Q: What does DFT-r2SCAN give for the (001) facet of CuPt in I4_1/amd (3.8 Å film)?
A: The work function is 5.34 eV.

Task: estimate the DFT-PBEsol result for the (100) facet of SnInAu2Ba in I-4m2 (6.9 Å film).
Answer: work function 3.69 eV

Task: estimate the DFT-PBEsol result for the (010) facet of La5BaSb6 in C2/m (20.8 Å film) (remark: doubtful: the cells may differ in a second way, such as a distortion that only some of them made, so their differences needn't come from the stated change).
Answer: work function 3.60 eV

Q: What does optB88-vdW give for the (110) surface of Ba9Ga4 in I4/m (9.4 Å film)?
A: The work function is 2.36 eV.